Computed values

r2SCAN run on Zn9Rh2La3 (space group Immm) finished: real part ε_1 of the complex permittivity for 633 nm light = -8.7, dielectric loss factor ε″ at 633 nm wavelength = 15
r2SCAN run on AgPdBa2 (space group P2_1/m) finished: real part ε_1 of the complex permittivity for 633 nm light = 0.13, dielectric loss factor ε″ at 633 nm wavelength = 11
r2SCAN run on Al2Au3Cu (space group C2/m) finished: real part ε_1 of the complex permittivity for 633 nm light = -11, dielectric loss factor ε″ at 633 nm wavelength = 20
r2SCAN run on Al7PdLa2 (space group I4_1md) finished: real part ε_1 of the complex permittivity for 633 nm light = -2.8, dielectric loss factor ε″ at 633 nm wavelength = 27
r2SCAN run on Mo2W5V5 (space group C2/m) finished: real part ε_1 of the complex permittivity for 633 nm light = -1.1, dielectric loss factor ε″ at 633 nm wavelength = 26
r2SCAN run on NiMgP (space group P4/nmm) finished: real part ε_1 of the complex permittivity for 633 nm light = 5.0, dielectric loss factor ε″ at 633 nm wavelength = 3.7
r2SCAN run on Zr3Pt4 (space group R-3) finished: real part ε_1 of the complex permittivity for 633 nm light = 0.92, dielectric loss factor ε″ at 633 nm wavelength = 21
r2SCAN run on Sn2ZnPt2NiLa3 (space group Amm2) finished: real part ε_1 of the complex permittivity for 633 nm light = -2.6, dielectric loss factor ε″ at 633 nm wavelength = 19